Calculated properties

CsAu3S2 [P-3m1] / r2SCAN / energy of formation -0.57 eV per atom
In4Sb3 [R-3m] / rev-vdW-DF2 / net moment 0.00 μB per atom
HgGe5Si2SbAs [C2] / r²SCAN with the gap of HSE06, with independent particles / film's extinction coefficient k at 365 nm 1.86 / film's refractive index n at 365 nm 3.87
MgAl₂Ti₃O₁₀ [Amm2] / HSE06 / net moment 0.00 μB per atom
LiBaV₂Si₄O₁₂ [C2/m] / r²SCAN+U / volume 11.3 Å³ per atom
PdTe₂ [P3̄m1] / r²SCAN+rVV10 / shear modulus 27 GPa / Young's modulus 71 GPa
Au3ScO6 [C2/m], temperature: 300 / Boltzmann equation in PET-MAD, on a structure that the potential relaxed and DFT didn't / share of the lattice thermal conductivity that is tunnelling between modes at 300 K by the Boltzmann equation in a learned potential 7.47 % / share of the heat-carrying phonons' scattering that is by four-phonon collisions at 300 K by the Boltzmann equation in a learned potential 20.3 % / free path beyond which half of the heat is carried at 300 K by the Boltzmann equation in a learned potential 14.3 nm / lattice thermal conductivity along a at 300 K by the Boltzmann equation in a learned potential 4.76 W/(m K) / lattice thermal conductivity along b at 300 K by the Boltzmann equation in a learned potential 4.39 W/(m K) / lattice thermal conductivity along c at 300 K by the Boltzmann equation in a learned potential 3.97 W/(m K)
titanite-type CaAlSiO₄F / r2SCAN / lattice thermal conductivity along a at 300 K by the Boltzmann equation in r2SCAN 8.05 W/(m K) / lattice thermal conductivity along b at 300 K by the Boltzmann equation in r2SCAN 7.07 W/(m K) / lattice thermal conductivity along c at 300 K by the Boltzmann equation in r2SCAN 5.86 W/(m K) / free path beyond which half of the heat is carried at 300 K by the Boltzmann equation in r2SCAN 17.0 nm / mean lattice thermal conductivity with one isotope of each element at 300 K by the Boltzmann equation in r2SCAN 7.41 W/(m K) / share of the heat-carrying phonons' scattering that is by four-phonon collisions at 300 K by the Boltzmann equation in r2SCAN 8.9 %
MgCd7Te16 [P-1], temperature: 900, bands: hse06, carriers: electrons, doping: 19 / phonons at Γ and the response to a field (r²SCAN+rVV10) / static permittivity, as AMSET was given it 19.9 / polar phonon's effective energy 15 meV
AlSiS [R3̄m], orbitals: Al S Si / r²SCAN+D4 / exfoliation energy 13.2 meV/Å² / share of Al s at the top of a free layer's filled states 0.00 % / share of Al p at the top of a free layer's filled states 2 % / share of S s at the top of a free layer's filled states 0.00 % / share of S p at the top of a free layer's filled states 0.00 % / share of Si s at the top of a free layer's filled states 0.00 %
CuAlTeSe [I2₁2₁2₁] / r²SCAN+rVV10 / net moment 0.00 μB per atom
Ag₂HgSiTe₄ [I4̄], temperature: 600, bands: hse06, carriers: holes, doping: 19 / AMSET without the carriers' screening of phonons (r²SCAN's bands fitted to HSE06's, with spin-orbit coupling) / Seebeck coefficient with 10¹⁹ holes per cm³ at 600 K by AMSET 384 μV/K / peak power factor with holes at 600 K by AMSET 13.7 μW/(cm K²) / peak power factor with holes at 600 K by AMSET along the best axis 14.0 μW/(cm K²) / ratio of the best axis's peak power factor with holes at 600 K by AMSET to the worst axis's at that doping 1.0 / peak figure of merit with holes at 600 K for an assumed lattice 0.56